Computed values

cubic Mg7 Sn1 [Fm-3m, No. 225]
functional: HSEsol
density of states within about 0.2 eV of the Fermi level: 0.291 states/eV per atom

monoclinic Cd3 Se2 Sn2 Te3 [C2/m, No. 12], constrained to the Pb3Sn2Se2Te3 lattice
functional: DFT-LDA
density of states within about 0.2 eV of the Fermi level: 0.113 states/eV per atom